First-principles data

Task: estimate the r²SCAN result for As on Ga's site with added H near the interface of Al2O3 on As-terminated In0.5Ga0.5As(001) (2.3 Å into the In0.5Ga0.5As from interface 1, the upper As-terminated (001) face of In0.5Ga0.5As against Al2O3) (remark: one site in one model; not checked against measurements).
Answer: H dissociation energy to an interstitial site 9.1 Å into In0.5Ga0.5As, E_F at E_V of In0.5Ga0.5As (positive if bound) 1.00 eV, binding energy (positive if bound) relative to interstitial H 9.1 Å into the In0.5Ga0.5As, Fermi level at mid-gap of In0.5Ga0.5As 1.01 eV and dissociation energy to interstitial H 9.1 Å inside the In0.5Ga0.5As, Fermi level at the bottom of the In0.5Ga0.5As conduction band 1.01 eV